With DFT-r2SCAN, we obtain for the (0001) surface plane of Co5Te8 in P-3m1 a surface energy of 0.38 J/m².
With r2SCAN+U, we obtain for NiMnO3 in R3c (remark: without scattering by spins) a lattice thermal conductivity along a at 300 K by the Boltzmann equation in r2SCAN+U of 25.99 W/(m K), a lattice thermal conductivity along b at 300 K by the Boltzmann equation in r2SCAN+U of 25.99 W/(m K), a lattice thermal conductivity along c at 300 K by the Boltzmann equation in r2SCAN+U of 28.25 W/(m K), a lattice thermal conductivity in its best direction at 300 K by the Boltzmann equation in r2SCAN+U of 28.25 W/(m K) and a mean lattice thermal conductivity with one isotope of each element at 300 K by the Boltzmann equation in r2SCAN+U of 27.23 W/(m K).
With r2SCANh, we obtain for VW6O12 in R-3 a largest atomic moment of 2.03 μB, a magnetisation of 0.00 T and a lead of parallel spins over the best other order of -5 meV per magnetic atom.
Calculations on Be2Si5H10 in P-1 with DFT-r2SCAN yield a density of 0.94 g/cm³, an energy above competing phases of 38 meV/atom and a cohesive energy of 3.19 eV/atom.
With DFT-r2SCAN, we obtain for HgSnAs2 in I-42d a volume of 28.6 Å³ per atom.
Calculations on Sc2BeSi3 in P6/mmm with r2SCAN+rVV10 yield a formation energy of -0.60 eV per atom.
Calculations on La3BiThO4Te in P4/nmm with DFT-HSE06 yield a formation energy of -3.00 eV per atom.
Calculations on Ag2CuTaTe4 in P-42m (temperature: 300) with derived from AMSET without the carriers' screening of phonons (r2SCAN's bands fitted to HSE06's, with spin-orbit coupling), and from the phonons' Boltzmann equation (r2SCAN) yield a peak figure of merit with electrons at 600 K for the lattice scaled from 300 K of 0.63.
With DFT-r2SCAN, we obtain for the (401) surface of Cs4Al2O4(O2) in C2 a surface energy of 0.43 J/m².
Calculations on Sn3As2 in R-3m with r2SCAN, from the Fermi surface yield a mean plasma frequency in r2SCAN of 5.17 eV.
Calculations on K3ScSb2 in Ibam (temperature: 300) with Boltzmann equation in PET-MAD, on a structure that the potential relaxed and DFT didn't yield a mean lattice thermal conductivity at 300 K by the Boltzmann equation in a learned potential of 0.84 W/(m K), a lattice thermal conductivity in its best direction at 300 K by the Boltzmann equation in a learned potential of 1.25 W/(m K), a lattice thermal conductivity in its worst direction at 300 K by the Boltzmann equation in a learned potential of 0.63 W/(m K), a ratio of the best direction's lattice thermal conductivity to the worst's at 300 K by the Boltzmann equation in a learned potential of 1.99, a mean lattice thermal conductivity with one isotope of each element at 300 K by the Boltzmann equation in a learned potential of 0.84 W/(m K) and a mean width of the phonons, as a share of their frequency, at 300 K by the Boltzmann equation in a learned potential of 3.72 %.
Calculations on Na10CaPdSc4In2O16 in P-1 with DFT-HSE06 yield a theoretical least direct gap of 4.07 eV and a theoretical band gap with spin-orbit coupling of 4.00 eV.
With Boltzmann equation in r2SCAN+U, we obtain for MgNi2O3 in Immm (remark: without scattering by spins) a ratio of the best direction's lattice thermal conductivity to the worst's at 300 K by the Boltzmann equation in r2SCAN+U of 1.17, a lattice thermal conductivity in its worst direction at 300 K by the Boltzmann equation in r2SCAN+U of 32.53 W/(m K) and a mean lattice thermal conductivity in r2SCAN+U at 300 K of 35.23 W/(m K).
With DFT-r2SCAN, we obtain for the (0 0 1) surface plane of Rb3Ag in P2_1/m a surface energy of 0.10 J/m².
With DFT-r2SCAN, we obtain for the (1 0 1) surface plane of Sn3W2O9 in P2_1/c a surface energy of 0.30 J/m².
Calculations on Mg7Cd3Se2S8 in P3m1 with DFT-HSE06 yield a theoretical band gap of 2.08 eV.